Calculated properties

Ra3SrBi2O9 [P-3m1] / r²SCAN / nearest neighbours (Bi–O): 2.04 Å / nearest neighbours (Sr–O): 2.37 Å / nearest neighbours (Ra–O): 3.05 Å
Sr2AuO3 [Immm] / r²SCAN / nearest neighbours (Au–O): 2.08 Å / nearest neighbours (Sr–O): 2.42 Å